Simulation summary

the gas-phase negative-ion formation process AgH + e⁻ → H + Ag⁻ was studied in ωB97M-V//ωB97X-D3(BJ) (remark: not checked against measurements), where its thermochemical threshold energy at 0 K equals 1.28 eV.